{"formula": "isolated Ta⁰–Pb⁰ atom pair", "case": "lowest electronic state found, head-on collision, by centre-of-mass energy", "xc": "scalar-relativistic ωB97M-V", "remark": "not checked against measurements", "turning-point distance for a collision energy of 300 eV [Å]": 1.030, "turning-point distance for a collision energy of 1000 eV [Å]": 0.783, "turning-point distance for a collision energy of 3000 eV [Å]": 0.590}